LaBC in I4mm, Ca_{La}, sublattice concentration 1/8
functional: LAK
density of states within about 0.4 eV of the Fermi level: 0.364 states/eV per atom

HfZrNbGeO8 in Pm
functional: revPBE
density of states within about 0.4 eV of the Fermi level: 0.218 states/eV per atom

PtSeTe in P3m1, neutral Se-on-Te antisite, 27-atom cell
functional: PBE
density of states within about 0.4 eV of the Fermi level: 0.315 states/eV per atom

TiHf2C2N in I4mm, Zr_{Hf} (next to 2 C and 4 N), sublattice concentration 1/10
functional: PBE
density of states within about 0.4 eV of the Fermi level: 0.234 states/eV per atom

SbVS4 in P-6m2
functional: LDA
density of states within about 0.4 eV of the Fermi level: 0.563 states/eV per atom
spin polarisation near the Fermi level: -14.25 %
largest spin moment on one atom: 0.622 μB

Sr3CrN3 in P63/m, Fe_{Cr}, sublattice concentration 1/4
functional: PBEsol
density of states within about 0.4 eV of the Fermi level: 0.312 states/eV per atom
spin polarisation near the Fermi level: -5.43 %
net spin moment of the cell: 1.911 μB
largest spin moment on one atom: 1.509 μB

W3MoSi8 in P2/m
functional: PBE
remark: doubtful: the average over energy may be far from the value at the Fermi level itself, and can even change the other way
density of states within about 0.4 eV of the Fermi level: 0.125 states/eV per atom

Nb2W3C2N3 in P3m1, Hf_{Nb} (next to 6 C), with 12.5% hafnium
functional: PBEsol
density of states within about 0.4 eV of the Fermi level: 0.288 states/eV per atom

TiZr3SSe7 in P3m1, As_{Se} (site 5 of 7), sublattice concentration 1/21
functional: GFN1-xTB (tight binding)
density of states within about 0.4 eV of the Fermi level: 0.699 states/eV per atom

TaW3S6Te2 in P3m1, Sb_{Te} (next to 3 Ta), sublattice concentration 1/6
functional: PBE
density of states within about 0.4 eV of the Fermi level: 0.178 states/eV per atom

RuCuAl4 in R-3m, Al_{Ru}^0, 24-atom supercell
functional: LDA
density of states within about 0.4 eV of the Fermi level: 0.403 states/eV per atom

cubic Laves phase ZrMo2, Hf_{Zr}, with 25% hafnium
functional: r2SCAN
density of states within about 0.4 eV of the Fermi level: 0.560 states/eV per atom

TaNbC2 in P-6m2, S substituting for C (next to 3 Nb and 2 Ta), 1 in 16
functional: revPBE
density of states within about 0.4 eV of the Fermi level: 0.429 states/eV per atom

HfNbCN in R3m, V_{Hf}^0, 28-atom supercell
functional: PBEsol
density of states within about 0.4 eV of the Fermi level: 0.256 states/eV per atom

Hf5C3N2 in R-3m, neutral Hf vacancy (next to 6 N), 30-atom cell
functional: PBE
remark: doubtful: it relaxed to a cell whose proportions differ from the given one's by over 8%
density of states within about 0.4 eV of the Fermi level: 0.107 states/eV per atom

Zr2CN in R-3m, Cl_{N}, sublattice concentration 1/7
functional: PBEsol
density of states within about 0.4 eV of the Fermi level: 0.264 states/eV per atom